Task: estimate the r²SCAN result for N on Ge's site next to Si on Ge's site in diamond-cubic Ge [Fd-3m] (at the measured lattice, charge -1, Cs symmetry, local vibrational mode: the 2nd highest of 5).
Answer: ²⁸Si→³⁰Si isotope shift of the harmonic frequency for the defect's Si atom -1.1 1/cm and change in harmonic vibrational frequency on ¹⁵N labelling of the ¹⁴N atom of the defect -14.8 1/cm

Task: estimate the r²SCAN result for C on O's site next to Y on Hf's site in monoclinic HfO2 [P21/c] (charge +2, at a 3-fold site of O, C1 symmetry, local vibrational mode: the highest of 2, mainly a stretch of O-C) (remark: its lab check passed, but had no case like this).
Answer: Δω<sub>harm</sub> (¹²C→¹³C at defect C) -25.5 1/cm and harmonic isotopic shift on replacing ¹⁶O with ¹⁸O at a site 1.37 Å from the defect's C -20.3 1/cm

Task: estimate the r²SCAN result for the In-Si pair (In<sub>Ga</sub>–Si<sub>Ga</sub>) in wurtzite gallium mononitride (charge +1, C1 symmetry, local vibrational mode: the 2nd highest of 7, mainly a stretch of N-Si).
Answer: ²⁸Si→³⁰Si isotope shift of the harmonic frequency for the defect's Si atom -5.9 1/cm and change in harmonic vibrational frequency upon ¹⁵N labeling of one ¹⁴N located 1.77 Å from the Si of the defect -12.5 1/cm

Task: estimate the r²SCAN result for the Si-vacancy pair (Si<sub>La</sub>–V<sub>O</sub>) in hexagonal lanthanum sesquioxide [#164] (charge +2, at a 6-fold site of O, C1 but nearly Cs symmetry, local vibrational mode: the 2nd highest of 4, mainly a stretch of O-Si) (remark: its lab check passed, but had no case like this).
Answer: ²⁸Si→³⁰Si isotope shift of the harmonic frequency for the defect's Si atom -13.4 1/cm and harmonic isotopic shift on replacing ¹⁶O with ¹⁸O at a site 1.65 Å from the defect's Si -13.5 1/cm